Q: What does r2SCAN meta-GGA give for the Ba4TiSn3Si12O36(0001) surface in P312?
A: The VBM depth below vacuum is 3.41 eV.

Q: What does the bands' velocities (r²SCAN, with PBEsol's spin-orbit correction) give for beta-ditantalum nitride?
A: The ħω_p (r²SCAN) is 3.88 eV.